Computed values

1. CCHCHCHCCH₂CH₂CHO* on Rh(111): rev-vdW-DF2 (remark: some starts fell apart, so it may be short-lived) shortest adsorbate-to-substrate C–Rh bond distance 1.97 Å, shortest adsorbate-to-substrate O–Rh bond distance 2.17 Å, longest C–C bond in the adsorbed species 1.53 Å, C–O bond distance in the adsorbate 1.39 Å